Simulation summary

At the RPBE level, Li₂Pd₂PtSN₈ (space group No. 12) (remark: doubtful: it includes the strain energy of another functional's geometry) shows a formation energy referenced to the R-3m phases of Li₂Pd₃SN₈ and Li₂Pt₃SN₈ of -7.210 meV atom⁻¹.